Within rVV10, Hf2TiV2Se10 in P-3m1 is found to have a bulk modulus B of 39 GPa.

Within LDA, NaNCO in R3m (at a pressure of 8 GPa) (remark: without LO-TO splitting) is found to have a highest-frequency Γ mode without LO–TO splitting of 2362 cm^-1.

Within HSE06, In₅AlSb₃As₃ in P3m1 (lattice fixed to that of Ga₅AlSb₃As₃) is found to have a calculated VBM–CBM gap of 0.72 eV.

Sc₃Co₂Zn in P4/mmm (treated as non-magnetic) was studied in PBEsol, where its lattice parameter along the a axis equals 3.105 angstrom, its c-axis lattice parameter equals 9.742 angstrom, its density equals 5.624 g/cc and its mean NN distance equals 2.693 angstrom.

Within AM05, ScGaB₂O₆ in R3̄ is found to have an electron effective mass m* of 1.66 m0.

C₄H₄AlI₃N₂ in P1̄ (lattice fixed to that of C₄H₄GaI₃N₂) was studied in r2SCAN+D3(BJ), where its calculated VBM–CBM gap equals 2.38 eV.

Within PBEsol, SrCu₂O₃ in Pmmn is found to have a D(E) averaged from about 0.4 eV below to about 0.4 eV above EF of 0.303 states/eV per atom.

Hf₆AlGaN in P3m1 (lattice fixed to that of Hf₆InGaN) was studied in r2SCAN, where its D(E) averaged from about 0.2 eV below to about 0.2 eV above EF equals 0.817 states/eV per atom.